First-principles data

crystal; symmetry; case; theory; remark; ΔE_sub [eV]
spinel GeCu2O4; I41/amd; Ga substituting for Ge, 1 in 4; PBEsol; doubtful: it relaxed to a cell whose proportions differ from the given one's by over 8%; 0.26